With r²SCAN, we obtain for RaZr2F10 (C2/c) a 4d orbital population per Zr atom (occupied states) of 1.5, a mean energy of the filled zirconium 4d states measured from the valence band edge of -2.64 eV, a 2p orbital population per F atom (occupied states) of 5.6 and a mean energy of the filled fluorine 2p states measured from the valence band edge of -1.48 eV.
Calculations on NbNi14Sn (P4/mmm) with r²SCAN yield a site-projected magnetic moment of Nb of -0.12 Bohr magnetons.